TaF5 over Ru(0001) partly covered by a (2×2) O adlayer of one-quarter monolayer in hcp threefold hollows, molecularly adsorbed at 0.99 per nm² by r2SCAN+rVV10 => Bader charge on the adsorbate (net, positive for electron loss) -0.14 e, ΔWF on adsorption 0.61 eV
H adatom on Mo(110) already carrying 9.1 O atoms/nm², surface cell area 1.75 nm² by rev-vdW-DF2 => Bader charge on the adsorbate (net) -0.40 e, adsorption-induced work function shift Δφ 0.04 eV, maximum harmonic vibrational wavenumber of the adsorbate 1328 cm⁻¹